Computed values

CdO5Se2 [No. 15] by HSE06 -> optical dielectric constant 3.36, index of refraction 1.83, birefringence Δn 0.234, normal-incidence reflectance below the band gap 0.086, electronic polarizability 12.8 Å³ per formula unit
AsBBaS4 [No. 62] by HSE06 -> optical dielectric constant 4.83, index of refraction 2.20, birefringence Δn 0.455, normal-incidence reflectance below the band gap 0.140, electronic polarizability 23.1 Å³ per formula unit
Sb2O2(SO4) [P21212] by r2SCAN and r2SCAN+rVV10 -> optical dielectric constant 3.61, vibrational part of the static dielectric constant 11.4, index of refraction 1.90, birefringence Δn 0.142, normal-incidence reflectance below the band gap 0.096, electronic polarizability 14.9 Å³ per formula unit
S2Ti [No. 186] by r2SCAN and r2SCAN+rVV10 -> optical dielectric constant 15.4, vibrational part of the static dielectric constant 94.7, index of refraction 3.92, birefringence Δn 1.936, normal-incidence reflectance below the band gap 0.352, electronic polarizability 11.6 Å³ per formula unit; vs expt.: S2Ti (P-3m1): electronic permittivity = 13.7 (in the basal plane, infrared reflectivity), refractive index = 3.79 (at 589 nm, only one index listed)